formula	symmetry	case	functional	remark	result
gas-phase dissociative electron attachment e⁻ + SH(NEtMe) → S(NEtMe)⁻ + H	-	-	ωB97M-V//ωB97X-D3(BJ)	not checked against measurements	thermochemical threshold energy at 0 K 1.71 eV
NH* → H* + N* on Ru/Si-terminated CsCl-type RuSi(110)	-	-	harmonic transition-state theory on rev-vdW-DF2	this method missed its lab check on barriers	log10 of the forward rate constant in s⁻¹ (200 °C) 0.0; log10 of the forward rate constant in s⁻¹ (300 °C) 2.3; log10 of the forward rate constant in s⁻¹ (400 °C) 4.0; log10 of the backward rate constant in s⁻¹ (300 °C, per site at unit coverages) 6.2
gas-phase reaction Sc(MeCp)3 → Sc(MeCp)2 + MeCp	-	-	a collision-limit estimate on CCSD(T)//PBE0-D3(BJ) with Lindemann falloff	not checked against measurements	log10 of an upper bound on the rate constant in s⁻¹ (300 °C, in 100 Pa of N2) -7.7
single chlorine solute atom on a substitutional site 4.3 Å below the (111) surface of rhodium	-	-	rev-vdW-DF2	-	height of Cl above the clean surface's top atoms -4.42 Å; displacement of Cl from the lattice site 0.52 Å; distance from Cl to the nearest Rh 2.34 Å; Bader charge of Cl -0.33 e; largest displacement of a host atom 0.10 Å
Co at the Σ11 (332)[1-10] symmetric tilt grain boundary in fcc Cu	-	substituting for Cu, 3.34 solute atoms per nm²	r²SCAN + Landauer transport	this method missed its lab check on pure metals' clean boundaries; the solute hardly binds there; the solute's site lies off the boundary plane; what a magnetic solute adds depends strongly on the functional; may not be converged	specific resistance of one spin channel alone (spin up) 0.381 fΩ m²; specific resistance of one spin channel alone (spin down) 0.773 fΩ m²
otherwise H-covered Si(110)	-	reaction PH3(g) → PH2* + H* (dissociative adsorption) at two bonded surface atoms (bare Si and bare Si), 1.25 nm² cell	HSE06-D3(BJ)//r²SCAN+rVV10 with a CCSD(T) cluster correction	r2SCAN+rVV10 missed its lab check on barriers	activation barrier (from the adsorbed state) 0.79 eV; transition-state energy (relative to the separated reactants) -0.27 eV; reverse barrier 2.18 eV
InGaZnO₄ in a low-density amorphous state at 4.75 g/cm³	-	In atom (bonded to 4 O; 2.56 Å from the defect) at interstitial H (charge -1; as a hydroxyl; nearest metals Zn at 2.3 Å, In at 2.6 Å, In at 2.7 Å, In at 2.8 Å and Ga at 2.9 Å)	LAK on r²SCAN geometries	such values missed their lab check, which had only other elements; a learned potential made the glass; metals trap two of the electrons, and in HSE06 such forms are almost never as stable as charge +1; includes a lasting rearrangement of the glass; the sign means little, as η is near 1	quadrupole coupling C_Q of ¹¹⁵In -302 MHz
gas-phase reaction AlMe3 + NH3 → AlMe2(NH2) + CH4	-	-	ωB97M(2)//PBE0-D3(BJ)	not checked against measurements; the barrier from the reactants' complex may be much higher	activation enthalpy at 298 K (one step, from separated reactants) 21.1 kJ/mol
CCC* → C2* + C* on the Ni-terminated δ-Ni₂Si(100) surface (b < a < c)	-	-	r²SCAN+rVV10//rev-vdW-DF2	not checked against measurements	reaction energy (each species adsorbed separately) -0.13 eV
polar dissociation of an isolated C₂F₃I molecule by electron impact to isomerized CFICF⁺ and F⁻	-	parent molecule: trifluoroiodoethylene	CCSD(T)//ωB97X-D3(BJ)	not checked against measurements	thermochemical threshold energy at 0 K 10.99 eV
amorphous In-Ga-Zn-O (In:Ga:Zn = 4:2:3)	-	O atom (bonded to 1 Ga and 3 Zn; 3.76 Å from the defect) at interstitial H (charge +1; as a hydroxyl; nearest metals Zn at 2.3 Å, Zn at 2.4 Å, Zn at 2.8 Å, In at 2.9 Å and Zn at 2.9 Å)	r2SCAN	not checked against measurements; a learned potential made the glass; without the cell's charged background, about 0.2 eV higher per unit of positive charge; with the core hole its sign may differ	initial-state O 1s binding-energy shift (relative to its element's mean in the defect-free film) 0.56 eV; initial-state O 1s binding-energy shift (relative to the same atom without the defect) 0.31 eV
GaCl⁺ + H₂O + 2e⁻ channel in electron ionization of gas-phase GaCl(OH₂)	-	-	PBE0-D3(BJ)//ωB97X-D3(BJ)	not checked against measurements	thermochemical threshold energy at 0 K 10.12 eV
HfF₄(100) with one added HfF₄ unit	-	reaction Hf* + F* + HI(g) → HfI* + HF(g) at the added Hf atom (originally bonded to 6 F), A = 1.52 nm² per surface cell	RPBE//r²SCAN+rVV10	not checked against measurements	reaction energy of the ligand's uptake 0.46 eV
NH₃ adsorbed on the NiSi (010) facet terminated by nickel and silicon (b axis shortest, c axis longest)	-	-	rev-vdW-DF2	this method missed its lab check on binding energies	harmonic free energy of adsorption at 10 Pa (200 °C) 0.08 eV; harmonic free energy of adsorption at 10 Pa (300 °C) 0.31 eV; harmonic free energy of adsorption at 10 Pa (400 °C) 0.54 eV
reaction Ti(N(CH3)2)* → Ti(CH3NCH2)* + H* on N/Ti-terminated TiN(100)	-	-	harmonic transition-state theory on optB88-vdW//rev-vdW-DF2	the same calculation in rev-vdW-DF2 missed its lab check on barriers; the barrier may be too low, as DFT didn't follow the whole path	log10 of the forward rate constant in s⁻¹ (200 °C) 8.0; log10 of the forward rate constant in s⁻¹ (300 °C) 8.9; log10 of the forward rate constant in s⁻¹ (400 °C) 9.5
gaseous ZnMe(SMe)	-	name: (methanethiolato)(methyl)zinc	ωB97M-V without VV10//ωB97X-D3(BJ)	not checked against measurements	mean static electronic polarizability 11.1 Å³
NiAl	Pm-3m	free-standing 0.61 nm thick (110) film, 3-atomic-layer slab, ordered Cl adsorption on the top side at a coverage of 8.6 × 10¹⁴ atoms/cm²	r2SCAN	-	height of Cl above the film's highest atom 1.73 Å; shortest distance from adsorbed Cl to Ni 2.32 Å; shortest distance from adsorbed Cl to Al 2.41 Å; shortest distance from adsorbed Cl to Cl 2.86 Å
Al₃Sc	-	open step along [11-2] on the (111) surface, L12 structure, unreconstructed, one layer high, from the vicinal (132) surface with terraces 5.8 Å wide, second lowest-energy edge termination in PBEsol at midway chemical potentials, whose least coordinated atom is Al with 6 neighbours, with 0.33 fewer Sc atoms per period than the crystal and its terraces would have	RPBE on rescaled PBEsol geometries	the same calculation in r2SCAN+rVV10 missed its lab check	step formation energy per period (chemical potentials midway between the pure elements' limits) 1452 meV; step formation energy per length (chemical potentials midway between the pure elements' limits) 143.3 meV/Å; step formation energy per period (Al-rich, at pure Al's chemical potential) 1163 meV; step formation energy per period (Sc-rich, at pure Sc's chemical potential) 1742 meV
amorphous In-Ga-Zn-O (In:Ga:Zn = 1:4:1)	-	O atom (bonded to 1 In and 2 Ga at 1.82 to 2.08 Å), defect-free, melt-quenched sample 1	r2SCAN	such values missed their lab check; a learned potential made the glass	quadrupole coupling C_Q of ¹⁷O 5.30 MHz; field-gradient asymmetry η 0.19
loss of one F atom from adsorbed Al(CH₃)₂ClF to the Al/Ir-terminated IrAl(110) surface, leaving Al(CH₃)₂Cl* and F*	-	-	rev-vdW-DF2	-	Al-F distance in the transition state (breaking bond) 2.65 Å; magnitude of the transition state's imaginary frequency (rigid slab) 115 cm-1; net Bader charge on the adsorbate in the transition state -0.51 e; zero-point correction to the forward barrier -0.04 eV
C substituting for Si at the coincidence interface of B20 CoSi(001) with Ti-terminated TiN(111)	-	most stable site, one solute atom per 1.15 nm², matched at 6:15 surface cells, rotated by 0°, TiN strained by 1.5% and -2.4%	r2SCAN	an idealized interface, with no sites tried inside the TiN; may not be fully relaxed; the host has moments that may be an artifact; the interface was relaxed in a higher electronic state	shortest C-Co distance from the solute 1.85 Å; shortest C-Ti distance from the solute 2.21 Å; shortest C-Si distance from the solute 2.46 Å; Bader charge of the C solute -1.03 e; Voronoi volume of the C solute 9.0 Å³
L12 TiPt₃	Pm-3m	geometry optimized at the r²SCAN level	PBEsol	-	ballistic conductance per area (across the (001) plane) 0.201 ×10¹⁵ S/m²; ballistic conductance per area (across the (110) plane) 0.217 ×10¹⁵ S/m²; ballistic conductance per area (across the (111) plane) 0.221 ×10¹⁵ S/m²
single molybdenum adatom on Ru(0001) whose surface layer is a quarter Cu	-	-	PBEsol	not checked against measurements; the added element's arrangement is assumed	hopping diffusion barrier in the easiest direction 1.302 eV
4H-SiC	-	Ti-vacancy pair (Ti_{Si}–V_{C}), 4H polytype, charge -1, spin 1/2, on the hexagonal site of C and the quasi-cubic site of Si, about Cs symmetry, nucleus: Si with 4 C at 1.88 to 1.89 Å, 5.18 Å from the atom with the most spin, mean of 2 alike	HSE06	the isotropic part lacks core polarization	isotropic ²⁹Si hyperfine coupling a -28.3 MHz; axial ²⁹Si hyperfine coupling b (A∥ = a + 2b) -3.17 MHz
the aqueous equilibrium [GeCl3(OH)] + Cl⁻ + H⁺ ⇌ [GeCl4] + H2O	-	-	r²SCAN-D4/SMD//B3LYP-D4 with no outer waters and a literature proton hydration energy	not checked against measurements, and ωB97M-V/SMD's mean absolute error on binding constants is 8.1 log units	log10 of the equilibrium constant at 25 °C 1.8
Si-terminated tetragonal MoSi₂(112) with Zr substituted for one first-layer Si atom	-	-	r²SCAN+rVV10 on rescaled rev-vdW-DF2 geometries	the same calculation in rev-vdW-DF2 missed its lab check on pure metals	substitution energy (Zr taken from solid Zr, Si returned to solid Si) -0.40 eV; segregation energy (from the like site 4.4 Å deep, negative if this site is favored) -1.77 eV
gas-phase reaction GaCl2I → GaClI + Cl	-	-	a collision-limit estimate on ωB97M-V//PBE0-D3(BJ)	not checked against measurements	log10 of an upper bound on the high-pressure rate constant in s⁻¹ (200 °C) -25.9; log10 of an upper bound on the high-pressure rate constant in s⁻¹ (300 °C) -18.4; log10 of an upper bound on the high-pressure rate constant in s⁻¹ (400 °C) -13.2
Ti3SiC2	P63/mmc	interstitial Co	r2SCAN	not checked against measurements	solution energy (against bulk Co) 0.55 eV
hydroxylated monoclinic ZrO₂(-111) with 4.5 bridging OH nm⁻²	-	reaction O-H* + Hf(NMe2)4 → O-Hf(NMe2)3* + HNMe2 (Hf(NMe2)4 = tetrakis(dimethylamido)hafnium) at a full inhibitor layer of aniline (bound by aniline + OH* → C6H6N* + H2O; 2.3 per nm²), slab cell with a surface area of 1.33 nm²	HSE06-D3(BJ)//r²SCAN+rVV10	not checked against measurements; the top may be a constrained point on the way into the layer	transition-state energy (relative to the separated reactants) -0.80 eV; shift of the transition-state energy by the inhibitor (inhibited less uninhibited surface, each at its best site) 1.91 eV
wurtzite GaN alloyed with Sc at 16.7% of the cation sites	-	(0001) film, equibiaxial strain +1%, one SQS realization, cell contents Ga₄₀Sc₈N₄₈	r²SCAN+rVV10	-	density 5.545 g/cm³; effective polar phonon frequency (perpendicular to c) 535 cm-1; effective polar phonon frequency (along c) 488 cm-1
oxidation of the Si–Si bond in the silicon cluster model SiH₂(OH)-SiH₃ by HO₂⁻ in aqueous solution	-	stepwise oxidative pathway, 1 M etchant, 3 added explicit waters	DLPNO-CCSD(T)/CBS//B3LYP-D4 plus ωB97M-V/SMD solvation	this method missed its lab check	Gibbs energy of the reactant complex relative to the separated reactants (25 °C) -10.7 kJ/mol; Gibbs energy of the first transition state relative to the separated reactants (Si-O forms, 25 °C) 19.5 kJ/mol; Gibbs energy of the intermediate relative to the separated reactants (adduct, 25 °C) -1.1 kJ/mol; Gibbs energy of the second transition state relative to the separated reactants (Si-O forms, Si-Si breaks, O-O breaks and H transfer, 25 °C) 12.2 kJ/mol; Gibbs energy of the product complex relative to the separated reactants (25 °C) -553.4 kJ/mol
single Cd adatom on a free-standing pristine 1H-MoTe₂ monolayer	-	in its adsorbed configuration	r²SCAN+rVV10	this method missed its lab check	distance from the sheet's mid-plane 4.77 Å